Simulation summary

Crystal	Symmetry	Functional	Result
CrPt4CuGa2	P4/mmm	r2SCAN	V/N 14.3 Å³ per atom
BaAuIn2Ge	I4mm	r2SCAN	electronic density of states N(EF) with SO coupling 0.28 per eV per atom
Ba2ZnGa3Al4	P-4m2	r2SCAN	intensity reflection coefficient at 450 nm 61 %; intensity reflection coefficient at 550 nm 58 %; intensity reflection coefficient at 633 nm 56 %; intensity reflection coefficient at 650 nm 56 %
YIrPdSi2	I-4m2	r2SCAN	minimum Si–Si interatomic distance 2.37 Å; shortest Ir–Si bond length 2.42 Å; shortest Pd–Si bond length 2.42 Å; shortest Y–Si bond length 3.12 Å